## MoB-type tungsten monoboride, J ⟂ [1-10] within the (110) surface plane, single crystal, Fuchs-Sondheimer-type diffuse surfaces with p = 0
r²SCAN + a Boltzmann size-effect model results
remark: not checked against measurements; its bulk resistivity comes from a calculation that missed its lab check
295 K resistivity of a square nanowire, 5 nm × 5 nm cross-section: 48.7 micro-ohm cm
295 K resistivity of a square nanowire, 10 nm × 10 nm cross-section: 33.2 micro-ohm cm
295 K resistivity of a square nanowire, 20 nm × 20 nm cross-section: 25.6 micro-ohm cm

## Ta3B4 (#71), J ⟂ [100] within the (010) surface plane, single crystal, Fuchs-Sondheimer-type diffuse surfaces with p = 0
r²SCAN + a Boltzmann size-effect model results
remark: not checked against measurements; its bulk resistivity comes from a calculation that missed its lab check
295 K resistivity of a square nanowire, 5 nm × 5 nm cross-section: 35.5 micro-ohm cm
295 K resistivity of a square nanowire, 10 nm × 10 nm cross-section: 23.3 micro-ohm cm
295 K resistivity of a square nanowire, 20 nm × 20 nm cross-section: 17.1 micro-ohm cm

## YCoSi2 (#63), J ⟂ [001] within the (100) surface plane, single crystal, Fuchs-Sondheimer-type diffuse surfaces with p = 0
r²SCAN + a Boltzmann size-effect model results
remark: not checked against measurements; its bulk resistivity comes from a calculation that missed its lab check
295 K resistivity of a square nanowire, 5 nm × 5 nm cross-section: 160 micro-ohm cm
295 K resistivity of a square nanowire, 10 nm × 10 nm cross-section: 115 micro-ohm cm
295 K resistivity of a square nanowire, 20 nm × 20 nm cross-section: 93.3 micro-ohm cm

## HfAu3 (#59), orientation average, monocrystalline, completely diffuse surface scattering, lattice constant a < b
r²SCAN + spin-orbit coupling + a Boltzmann size-effect model results
remark: not checked against measurements; its bulk resistivity comes from a calculation that missed its lab check
295 K resistivity of a square nanowire, 5 nm × 5 nm cross-section: 60.8 micro-ohm cm
295 K resistivity of a square nanowire, 10 nm × 10 nm cross-section: 43.2 micro-ohm cm
295 K resistivity of a square nanowire, 20 nm × 20 nm cross-section: 34.5 micro-ohm cm
295 K resistivity of a square nanowire, 50 nm × 50 nm cross-section: 29.6 micro-ohm cm